TiLa<sub>2</sub>Te (space group R-3m, rhombohedral) / PET-OMat-S (machine-learned potential) (remark: not the ground state) / polycrystalline shear modulus in the Voigt-Reuss-Hill approximation: 12.49 GPa / Young's modulus (Voigt–Reuss–Hill average): 33.98 GPa / elastic constant C<sub>11</sub>: 55.05 GPa / elastic constant C<sub>12</sub>: 27.54 GPa / elastic constant C<sub>13</sub>: 31.98 GPa / elastic constant C<sub>33</sub>: 79.56 GPa
AlLa<sub>3</sub>O (space group Pm-3m, cubic), keeping the La<sub>3</sub>SnO lattice / r2SCAN (remark: doubtful) / density of electronic states g(E) within roughly 0.2 eV on either side of the Fermi level: 0.604 states/eV per atom
HfScBa<sub>2</sub>O<sub>6</sub> (space group Fm-3m, cubic) / LDA / density of electronic states g(E) within roughly 0.2 eV on either side of the Fermi level: 0.751 states/eV per atom / polycrystalline shear modulus in the Voigt-Reuss-Hill approximation: 84.04 GPa / Young's modulus (Voigt–Reuss–Hill average): 213.6 GPa / elastic constant C<sub>11</sub>: 304.3 GPa / elastic constant C<sub>12</sub>: 80.99 GPa / elastic constant C<sub>44</sub>: 69.39 GPa
Zr<sub>4</sub>HfS<sub>3</sub>Se<sub>7</sub> (space group P3m1, trigonal), uniaxial [11-20] strain of +3% / HSE06+D3(BJ) / calculated E<sub>g</sub> (direct): 1.462 eV
PdV<sub>8</sub> (space group I4/mmm, tetragonal) / r2SCAN (remark: without LO-TO splitting) / maximum zone-center phonon frequency (no LO-TO splitting): 332 cm-1
IrNi<sub>2</sub> (space group P-6m2, hexagonal) / LDA (remark: doubtful: it includes the strain energy of another functional's geometry) / ΔE<sub>f</sub>: 0.1 eV per atom
GaAl<sub>2</sub>Zn<sub>6</sub>V<sub>3</sub> (space group C2/m, monoclinic) / r2SCAN / unit-cell parameter a: 9.392 Å / lattice constant b: 5.324 Å / lattice parameter c: 6.585 Å / crystallographic density D<sub>x</sub>: 6.747 g/cm^3 / average distance from each atom to its closest neighbor: 2.655 Å / interaxial angle β in the conventional cell: 91.48 °
CrYF<sub>6</sub> (space group Fm-3m, cubic), keeping the YTiF<sub>6</sub> lattice / r2SCAN / max. atomic spin moment m<sub>s</sub>: 2.574 Bohr magnetons